First-principles data

compound & space group & case & method & bulk modulus B$_{0}$ [GPa] \\
\hline
PbB2ZrO6 & R-3 & - & DFT-r2SCAN & 114 \\
cubic Mn$_{2}$FeSi & No. 216 & - & SevenNet-l3i5 (machine-learned potential) & 225 \\
trigonal Ti$_{2}$CoPd$_{2}$Si$_{4}$ & No. 164 & using the Ti$_{2}$CoNi$_{2}$Si$_{4}$ cell parameters & DFT-PBEsol & 250 \\
Cd4SSeTe2 & #115 & - & SevenNet-l3i5 (machine-learned potential) & 40 \\
tetragonal LaCoGe & No. 109 & - & SevenNet-l3i5 (machine-learned potential) & 92 \\
tetragonal Fe$_{7}$Ga & No. 139 & - & DFT-PBEsol & 153 \\
Ag4SnSb & P4mm & - & SevenNet-l3i5 (machine-learned potential) & 68 \\
tetragonal SrCuAs & No. 109 & - & DFT-PBEsol & 66 \\
Nb4Ru5Pt & C2/m & - & PET-MAD-S 1.6 (machine-learned potential) & 217 \\
Fe10CoPd & P-1 & - & PET-OMat-S (machine-learned potential) & 161 \\
orthorhombic SrCoNiP$_{2}$ & No. 22 & F222 configuration & MACE-MPA-0 (machine-learned potential) & 71 \\
tetragonal Ba$_{2}$Au$_{3}$Al$_{4}$As & No. 115 & - & PET-MAD-S 1.6 (machine-learned potential) & 69 \\